First-principles data

We ran TASK on H-decorated O vacancy near the interface of amorphous SiO2 on amorphous InGaZnO4 (depth in a-InGaZnO4 = 0.7 Å, relative to interface 2) (remark: one site in one model; the glass itself may hold the carrier; the passivant doesn't stay bonded at the defect; includes a wider rearrangement of the stack; its depth differs with its charge; the same calculation in HSE06 missed its lab check) and found that its thermodynamic charge-state transition energy (+3/+1) measured from the valence band top of amorphous InGaZnO4 is 1.93 eV.
We ran hybrid DFT (HSE06) on missing O atom with 2 F atoms added, near the boundary of amorphous Al2O3 on amorphous InGaZnO4 (depth in a-InGaZnO4 = 0.2 Å, relative to interface 1) (remark: one site in one model; a metastable level; this method missed its lab check) and found that its thermodynamic charge-state transition energy (+2/+1) measured from the valence band top of amorphous InGaZnO4 is 1.68 eV and its thermodynamic charge-state transition energy (+1/0) measured from the valence band top of amorphous InGaZnO4 is 0.99 eV.